First-principles data

DFT (PBE) gives LiMn2N2F2 (space group Cm) ((001)-plane biaxial strain: +0.5%) (remark: not the ground state) a net moment of 1.00 μB/atom.
DFT (PBE) predicts that Tb2BiO2 (space group I4/mmm) ((100)-plane biaxial strain: -3%) has a net moment of 2.38 μB/atom.
DFT (PBE) predicts that MnNiAgCd (space group P4mm) has a net moment of 1.00 μB/atom.
DFT (r2SCAN) gives Ni (space group Fm-3m) a net moment of 0.74 μB/atom. In experiments on it, the saturation moment per atom is 0.61 μB (fcc, 298 K).
DFT (PBEsol) predicts that Sr2Mn2ZnSn3 (space group I4mm) (same cell size and shape as Sr2Mn2ZnBi3) has a net moment of 0.79 μB/atom.
DFT (PBEsol) gives HfCo2 (space group Fd-3m) ((001)-plane biaxial strain: -1%) (remark: doubtful) a net moment of 0.16 μB/atom.
revTPSS gives PdNi (space group R-3m) (+1.5% biaxial strain in the (0001) plane, other dimensions held) a net moment of 0.51 μB/atom.
DFT (r2SCAN) predicts that NaMnF3 (space group Pm-3m) (remark: not the ground state) has a net moment of 1.00 μB/atom.
DFT (r2SCAN) predicts that VTe (space group Cmcm) has a net moment of 0.00 μB/atom.
DFT (PBE) predicts that Li2CoGeO4 (space group P2/m) has a net moment of 0.38 μB/atom.
DFT (PBE) gives MoOS (space group F-43m) a net moment of 0.67 μB/atom.
PBE+D3(BJ) gives VAsBr (space group P3m1) a net moment of 0.24 μB/atom.
hybrid DFT (HSE06) gives TiZrCrN3 (space group I4mm) a net moment of 0.47 μB/atom.
DFT (PBEsol) predicts that Mn3S4 (space group Fd-3m) (remark: not the ground state) has a net moment of 1.61 μB/atom.
PBE+D3(BJ) gives WReS3Se (space group P3m1) a net moment of 0.08 μB/atom.
LDA (VWN) predicts that TiWRuCo (space group P4mm) has a net moment of 0.09 μB/atom.